DFT results

* α-Al$_2$O$_3$, Zn–Y complex (Zn$_\text{Al}$–Y$_\text{Al}$), charge 0, spin 1/2, about C1 symmetry, nucleus: O with 2 Al at 1.83 to 1.90 Å, 1 Zn at 2.05 Å and 1 Y at 2.10 Å, 2.3 Å from the atom with the most spin: HSE isotropic ¹⁷O hyperfine coupling a -42.8 MHz, axial ¹⁷O hyperfine coupling b (A∥ = a + 2b) -30.1 MHz, quadrupole coupling eQVzz/h of ¹⁷O 3.48 MHz, field-gradient asymmetry η 0.73, net spin on the atom (in its Voronoi cell) 0.176 electrons, net s spin on the atom (in its PAW sphere) 0.007 electrons
* MgO, vacancy–Ti complex (V$_\text{Mg}$–Ti$_\text{Mg}$), charge -2, spin 1, about C2v symmetry, nucleus: O with 4 Mg at 1.98 to 2.06 Å and 1 Ti at 2.09 Å, 2.09 Å from the atom with the most spin, mean of 2 alike: HSE isotropic ¹⁷O hyperfine coupling a 2.01 MHz, axial ¹⁷O hyperfine coupling b (A∥ = a + 2b) -2.27 MHz, quadrupole coupling eQVzz/h of ¹⁷O 0.95 MHz, field-gradient asymmetry η 0.57, net spin on the atom (in its Voronoi cell) 0.034 electrons, net s spin on the atom (in its PAW sphere) -0.001 electrons
* rutile TiO2 [P42/mnm], Pt on Ti's site, charge +1, spin 1/2, about C1 symmetry, nucleus: O with 3 Ti at 1.92 to 2.05 Å, 2.77 Å from the atom with the most spin: r2SCAN on HSE06 geometries (remark: in a test radical the isotropic part was over 25% off the all-electron value) isotropic ¹⁷O hyperfine coupling a -2.38 MHz, axial ¹⁷O hyperfine coupling b (A∥ = a + 2b) -2.87 MHz
* rutile SnO$_2$, Mo at the Sn position (Mo$_\text{Sn}$), charge 0, spin 1, about C2h symmetry, nucleus: O with 2 Sn at 2.05 to 2.06 Å and 1 Mo at 2.06 Å, 2.06 Å from the atom with the most spin, mean of 2 alike: PBEsol on HSE06 geometries (remark: not a gapped ground state in this method) isotropic ¹⁷O hyperfine coupling a -0.89 MHz, axial ¹⁷O hyperfine coupling b (A∥ = a + 2b) -1.25 MHz, quadrupole coupling eQVzz/h of ¹⁷O 4.73 MHz, net spin on the atom (in its Voronoi cell) 0.057 electrons
* bixbyite In$_2$O$_3$ [Ia$\bar{3}$, cubic], vanadium at the In position, charge +1, spin 1/2, on the In site with 6 O at a mean 2.19 Å, about C2 symmetry, nucleus: O with 1 V at 1.92 Å and 3 In at 2.26 to 2.31 Å, 1.92 Å from the atom with the most spin, mean of 2 alike: HSE isotropic ¹⁷O hyperfine coupling a 1.70 MHz, axial ¹⁷O hyperfine coupling b (A∥ = a + 2b) -4.29 MHz, quadrupole coupling eQVzz/h of ¹⁷O 2.43 MHz, field-gradient asymmetry η 0.19, net spin on the atom (in its Voronoi cell) 0.010 electrons, net p spin on the atom (in its PAW sphere) -0.002 electrons
* ordered Hf$_{0.5}$Zr$_{0.5}$O$_2$ [Pc, monoclinic], Sc–La complex (Sc$_\text{Hf}$–La$_\text{Zr}$), polar orthorhombic phase, Hf and Zr in alternate (001) planes, charge -1, spin 1/2, about C1 symmetry, nucleus: O with 1 Zr at 2.11 Å, 2 Hf at 2.13 to 2.25 Å and 1 La at 2.46 Å, 4.68 Å from the atom with the most spin: DD-PBE0 on HSE06 geometries (remark: this charge is never the stable one) isotropic ¹⁷O hyperfine coupling a -3.21 MHz, axial ¹⁷O hyperfine coupling b (A∥ = a + 2b) -2.53 MHz, quadrupole coupling eQVzz/h of ¹⁷O -1.55 MHz, net spin on the atom (in its Voronoi cell) 0.014 electrons
* hexagonal La$_2$O$_3$, H–vacancy complex (H$_\text{i}$–V$_\text{O}$), charge -3, spin 1, on the O site with 4 La at a mean 2.39 Å, about C3v symmetry, nucleus: O with 4 La at 2.30 to 2.50 Å, 2.5 Å from the atom with the most spin, mean of 3 alike: PBEsol on HSE06 geometries (remark: not fully relaxed) isotropic ¹⁷O hyperfine coupling a -0.28 MHz, axial ¹⁷O hyperfine coupling b (A∥ = a + 2b) -1.23 MHz, quadrupole coupling eQVzz/h of ¹⁷O -1.31 MHz, net spin on the atom (in its Voronoi cell) 0.094 electrons
* HfO2 [Pca21], Ti on Hf's site next to interstitial O, charge +1, spin 1/2, about C1 symmetry, nucleus: O with 1 O at 1.31 Å, 1 Ti at 2.16 Å and 1 Hf at 2.22 Å, part of the defect and with the most spin: HSE (remark: this charge is never the stable one; the electron may be partly the host's own) isotropic ¹⁷O hyperfine coupling a -44.4 MHz, axial ¹⁷O hyperfine coupling b (A∥ = a + 2b) -90.0 MHz, net spin on the atom (in its Voronoi cell) 0.500 electrons, net s spin on the atom (in its PAW sphere) 0.008 electrons, net p spin on the atom (in its PAW sphere) 0.430 electrons
* quartz-type GeO$_2$, Y–F complex (Y$_\text{Ge}$–F$_\text{O}$), charge +1, spin 1/2, about C1 symmetry, nucleus: O with 1 Ge at 1.71 Å and 1 Y at 2.05 Å, 2.85 Å from the atom with the most spin: DD-PBE0 on HSE06 geometries isotropic ¹⁷O hyperfine coupling a -8.38 MHz, axial ¹⁷O hyperfine coupling b (A∥ = a + 2b) -4.33 MHz, quadrupole coupling eQVzz/h of ¹⁷O -5.86 MHz, net spin on the atom (in its Voronoi cell) 0.023 electrons
* monoclinic ZrO2 [P21/c], Ni on Zr's site, charge 0, spin 1, about C1 symmetry, nucleus: O with 1 Ni at 2.18 Å and 2 Zr at 2.25 to 2.28 Å, 2.18 Å from the atom with the most spin: DD-PBE0 on HSE06 geometries (remark: a lower, rearranged state exists) isotropic ¹⁷O hyperfine coupling a -44.0 MHz, axial ¹⁷O hyperfine coupling b (A∥ = a + 2b) -62.6 MHz, quadrupole coupling eQVzz/h of ¹⁷O -14.8 MHz, net spin on the atom (in its Voronoi cell) 0.951 electrons
* β-Ga2O3 [C2/m], Mo on Ga's site, charge +1, spin 1, on the Ga site with 6 O at a mean 2.00 Å, about C1 symmetry, nucleus: O with 2 Ga at 1.84 to 1.96 Å and 1 Mo at 2.03 Å, 2.03 Å from the atom with the most spin: DD-PBE0 on HSE06 geometries isotropic ¹⁷O hyperfine coupling a -2.03 MHz, axial ¹⁷O hyperfine coupling b (A∥ = a + 2b) -3.75 MHz, quadrupole coupling eQVzz/h of ¹⁷O 4.73 MHz, net spin on the atom (in its Voronoi cell) 0.092 electrons
* alpha-quartz SiO$_2$ [P3$_2$21, trigonal], Cu–Hf complex (Cu$_\text{i}$–Hf$_\text{Si}$), charge 0, spin 1/2, about C1 symmetry, nucleus: O with 1 Si at 1.59 Å and 1 Hf at 1.98 Å, 2.56 Å from the atom with the most spin: HSE (remark: this charge is never the stable one) isotropic ¹⁷O hyperfine coupling a -45.1 MHz, axial ¹⁷O hyperfine coupling b (A∥ = a + 2b) -14.4 MHz, quadrupole coupling eQVzz/h of ¹⁷O -2.71 MHz, field-gradient asymmetry η 0.33, net spin on the atom (in its Voronoi cell) 0.103 electrons, net s spin on the atom (in its PAW sphere) 0.005 electrons